DFT results

HSE06 ΔSCF predicts that a Si atom (bonded to 1 O at 1.64 Å and 3 Si at 2.33 to 2.35 Å; 3.0 Å from the defect's centre; 2.4 Å into the Si from the interface) at a regular Si-Si bond with added H (charge -1; 0.5 Å into the Si from the interface) in a stack of Si(001) with an overlayer of SiO2 (model 3) (remark: atoms' shifts narrowly missed their lab check; one small model of the interface; the passivant doesn't stay bonded at the defect; the named bond stays whole, and another breaks; the frozen core made Si's shifts 12% too large in test molecules) has a Si 2p core-level shift relative to the same atom in the defect-free structure of -0.33 eV. r2SCAN predicts that F at the coincidence interface of Mo(110) with Ti(0001) (one solute atom per 1.05 nm², matched at 15:14 surface cells, rotated by 0.4°, Ti strained by 1.4% and -0.6%) (remark: not checked against measurements; an idealized interface, with no sites tried inside the Ti; the partner has distorted; a lower, rearranged form isn't counted; the host has moments that may be an artifact) has a segregation energy E_seg^surf for the Ti free surface exposed by fracture, measured from a substitutional bulk Mo site (< 0 if bound) of -6.77 eV.